Computed values

| formula | space group | theory | remark | result |
|---|---|---|---|---|
| CsBe2(BO3)F2 | R32 | DFT-r2SCAN | signs depend on the cell's orientation | electro-optic coefficient r11 -0.42 pm/V; electro-optic coefficient r41 0.06 pm/V |
| LiTlHPO3 | C2 | r2SCAN and r2SCAN+rVV10 | signs depend on the cell's orientation | electro-optic coefficient r43 -4.74 pm/V; electro-optic coefficient r22 3.07 pm/V; electro-optic coefficient r32 -1.85 pm/V; electro-optic coefficient r52 -0.73 pm/V; electro-optic coefficient r12 0.50 pm/V; electro-optic coefficient r41 -0.34 pm/V |
| Tl4GeS4 | Cc, monoclinic | r2SCAN and r2SCAN+rVV10 | signs depend on the cell's orientation | electro-optic coefficient r53 0.73 pm/V; electro-optic coefficient r62 0.59 pm/V; electro-optic coefficient r23 0.44 pm/V; electro-optic coefficient r21 0.41 pm/V |
| AgMg2AlSe4 | I-42m, tetragonal | r2SCAN and r2SCAN+rVV10 | signs depend on the cell's orientation | electro-optic coefficient r63 0.97 pm/V; electro-optic coefficient r41 0.89 pm/V |
| Cu3MoO3F3 | R3, rhombohedral | DFT-r2SCAN | signs depend on the cell's orientation | electro-optic coefficient r33 6.64 pm/V; electro-optic coefficient r13 6.53 pm/V; electro-optic coefficient r51 5.12 pm/V; electro-optic coefficient r22 -1.53 pm/V; electro-optic coefficient r41 1.32 pm/V; electro-optic coefficient r11 0.73 pm/V |
| Al2BiAs | I-42d, tetragonal | r2SCAN and r2SCAN+rVV10 | signs depend on the cell's orientation | electro-optic coefficient r41 1.26 pm/V; electro-optic coefficient r63 1.13 pm/V |
| ZnGe(SO4)3 | R3c | DFT-r2SCAN | signs depend on the cell's orientation | electro-optic coefficient r33 -0.62 pm/V; electro-optic coefficient r22 -0.41 pm/V; electro-optic coefficient r13 0.27 pm/V; electro-optic coefficient r51 -0.18 pm/V |
| Ta9NbO25 | I-4, tetragonal | DFT-r2SCAN | signs depend on the cell's orientation | electro-optic coefficient r41 0.53 pm/V; electro-optic coefficient r63 0.35 pm/V; electro-optic coefficient r13 -0.12 pm/V; electro-optic coefficient r51 0.05 pm/V |
| Ba3Sc2Ge4O14 | C2, monoclinic | DFT-r2SCAN | signs depend on the cell's orientation | electro-optic coefficient r41 -0.40 pm/V; electro-optic coefficient r61 0.40 pm/V |
| K2HgSnSe4 | I-42m, tetragonal | r2SCAN and r2SCAN+rVV10 | signs depend on the cell's orientation | electro-optic coefficient r63 2.03 pm/V; electro-optic coefficient r41 1.71 pm/V |
| Sr2BiVO6 | Cmc2_1, orthorhombic | DFT-r2SCAN | signs depend on the cell's orientation | electro-optic coefficient r13 2.10 pm/V; electro-optic coefficient r23 1.26 pm/V; electro-optic coefficient r42 1.04 pm/V; electro-optic coefficient r51 0.74 pm/V; electro-optic coefficient r33 -0.28 pm/V |
| HoHO | F-43m, cubic | DFT-r2SCAN | signs depend on the cell's orientation | electro-optic coefficient r41 -2.68 pm/V |
| Na4Ga3Si3O12Cl sodalite | - | DFT-r2SCAN | signs depend on the cell's orientation | electro-optic coefficient r41 -0.75 pm/V |
| shimazakiite-4O (Ca2B2O5) | - | DFT-r2SCAN | signs depend on the cell's orientation | electro-optic coefficient r52 -0.05 pm/V; electro-optic coefficient r63 -0.02 pm/V; electro-optic coefficient r41 -0.01 pm/V |
| Sr4SbPO | I4mm, tetragonal | r2SCAN and r2SCAN+rVV10 | signs depend on the cell's orientation | electro-optic coefficient r13 1.70 pm/V; electro-optic coefficient r33 -1.21 pm/V; electro-optic coefficient r51 1.08 pm/V |
| CuGaSiSe4 | I-4, tetragonal | DFT-r2SCAN | signs depend on the cell's orientation | electro-optic coefficient r41 -3.28 pm/V; electro-optic coefficient r63 -2.99 pm/V; electro-optic coefficient r51 -2.08 pm/V; electro-optic coefficient r13 -2.04 pm/V |
| half-Heusler HfRhSb | F-43m | DFT-r2SCAN | signs depend on the cell's orientation | electro-optic coefficient r41 0.30 pm/V |
| La3AuGeS7 | P6_3, hexagonal | DFT-r2SCAN | signs depend on the cell's orientation | electro-optic coefficient r33 -0.81 pm/V; electro-optic coefficient r51 -0.65 pm/V; electro-optic coefficient r13 -0.42 pm/V; electro-optic coefficient r41 0.23 pm/V |
| In3AsTeSe2 | Cm, monoclinic | r2SCAN and r2SCAN+rVV10 | signs depend on the cell's orientation | electro-optic coefficient r21 1.63 pm/V; electro-optic coefficient r33 -0.95 pm/V; electro-optic coefficient r51 -0.55 pm/V; electro-optic coefficient r13 -0.09 pm/V |
| CsNbB2O6 | Pmn2_1, orthorhombic | DFT-r2SCAN | signs depend on the cell's orientation | electro-optic coefficient r33 -2.25 pm/V; electro-optic coefficient r13 1.63 pm/V; electro-optic coefficient r51 -0.75 pm/V; electro-optic coefficient r23 0.65 pm/V; electro-optic coefficient r42 -0.07 pm/V |
| CuAlSnSe4 | I-4 | r2SCAN and r2SCAN+rVV10 | signs depend on the cell's orientation | electro-optic coefficient r41 -5.67 pm/V; electro-optic coefficient r63 -5.12 pm/V; electro-optic coefficient r51 -1.63 pm/V; electro-optic coefficient r13 -1.19 pm/V |
| La3Y13O24 | P1 | DFT-r2SCAN | signs depend on the cell's orientation | electro-optic coefficient r32 0.23 pm/V; electro-optic coefficient r13 -0.20 pm/V; electro-optic coefficient r21 0.17 pm/V; electro-optic coefficient r62 0.15 pm/V; electro-optic coefficient r31 0.15 pm/V; electro-optic coefficient r11 -0.15 pm/V |
| Ru2As3P | Pm | DFT-r2SCAN | signs depend on the cell's orientation | electro-optic coefficient r42 -0.34 pm/V; electro-optic coefficient r13 -0.34 pm/V; electro-optic coefficient r53 0.14 pm/V; electro-optic coefficient r51 -0.07 pm/V |
| Rb3VO(CO3)(O2)2 | Cm, monoclinic | DFT-r2SCAN | signs depend on the cell's orientation | electro-optic coefficient r23 -1.47 pm/V; electro-optic coefficient r62 1.11 pm/V; electro-optic coefficient r53 -1.03 pm/V; electro-optic coefficient r21 0.74 pm/V |